Crystal	System	Method	Remark	Result
a free-standing (0001) film of 6 cation layers cut from layered hexagonal (P63/mmc) AlN	indexed on a 3.3 × 3.3 × 4.1 Å cell, bare	HSE06 on r2SCAN+rVV10 geometries	not checked against measurements	specific surface energy (mean of both faces) 0.9 J/m2; total energy minus that of bulk wurtzite (B4, P63mc) 400.1 meV per cation; energy of the crystal that it was cut from relative to the bulk wurtzite (P63mc) phase 227.8 meV per cation; absolute difference in E_vac between the top and bottom surfaces 0.00 eV
substrate-free Hf0.5Zr0.5O2 film 8 cation layers thick, cut parallel to the (101) plane of the tetragonal P42/nmc crystal	indexed with a = 3.6 Å, b = 3.6 Å, c = 5.2 Å, alternating Hf/Zr layers, no adsorbates	r2SCAN+rVV10	not checked against measurements	specific surface energy (mean of both faces) 1.5 J/m2; energy above the bulk monoclinic (P21/c) polymorph 360.2 meV per cation; relative energy of the parent bulk polymorph, referenced to bulk monoclinic P21/c 94.9 meV per cation; absolute difference in E_vac between the top and bottom surfaces 0.02 eV
substrate-free ZrO2 film 6 cation layers thick, cut parallel to the (010) plane of the monoclinic P21/c crystal	ε_∥ = -1.5% (biaxial), no surface passivation	r2SCAN+rVV10	not checked against measurements	specific surface energy (mean of both faces, relative to the equally strained crystal) 1.6 J/m2; energy above the unstrained bulk P21/c phase 443.4 meV per cation; bulk energy change from the unstrained monoclinic (P21/c) phase to the parent crystal at the slab's strain 11.2 meV per cation; absolute difference in E_vac between the top and bottom surfaces 0.00 eV
isolated slab with 8 metal-atom layers built from bulk ferroelectric Pca21 HfO2 in the (110) orientation	polar axis ∥ c, double-sided H2O adsorption at 1 per 36 Å² per face	r2SCAN+rVV10	this method missed its lab check	specific surface energy (mean of both faces, relative to the crystal and free H2O at 0 K) 1.0 J/m2; mean H2O uptake energy per molecule, relative to the adsorbate-free film (negative if downhill) -2.396 eV